Q: What does ωB97X-D3(BJ) give for the transition state of the gas-phase protolysis ReCl5 + HN(CH3)2 → Re(N(CH3)2)Cl4 + HCl (triplet path)?
A: The Re-Cl distance (breaking bond) is 2.64 Å, the Re-Cl Mayer bond order (breaking bond) is 0.46, the H-N distance (breaking bond) is 1.51 Å, the H-N Mayer bond order (breaking bond) is 0.21, the Re-N distance (forming bond) is 1.99 Å and the Re-N Mayer bond order (forming bond) is 0.94.